Computed values

rhombohedral KInO2 (R-3m), partner: Ag(001) by a learned potential, on a structure that it relaxed and DFT didn't -> MLIP work of adhesion Wad with Ag(001) (MLIP-relaxed structure, no DFT relaxation) 0.53 J m-2